Computed values

scalar-relativistic r2SCAN predicts that a two-atom system of uncharged S and Fe in free space (lowest-lying state found, unrestricted orbitals) has a number of spin-up minus spin-down electrons with the atoms 0.2 Å apart of 0.00, a number of spin-up minus spin-down electrons with the atoms 0.25 Å apart of 2, a number of spin-up minus spin-down electrons with the atoms 0.3 Å apart of 2, a number of spin-up minus spin-down electrons with the atoms 0.35 Å apart of 2, a number of spin-up minus spin-down electrons with the atoms 0.4 Å apart of 2 and a number of spin-up minus spin-down electrons with the atoms 0.45 Å apart of 0.00.